{"compound": "Y2In3Sn3", "space_group": "Pmmm", "method": "r2SCAN meta-GGA", "optical reflectivity R at 450 nm [%]": 68, "optical reflectivity R at 550 nm [%]": 72, "optical reflectivity R at 633 nm [%]": 72, "optical reflectivity R at 650 nm [%]": 72}
{"compound": "AgGaGeSe4", "space_group": "I-4", "method": "r2SCAN+rVV10 shifted to the HSE06 gap", "computed E_onset − Eg [eV]": 0.04, "E_onset (direct absorption, α = 10/μm) [eV]": 2.81, "absorption coefficient at 589 nm from direct transitions [per μm]": 0.00, "ideal solar conversion efficiency of a 0.5 micron thick PV cell without phonon-assisted absorption [%]": 16.9}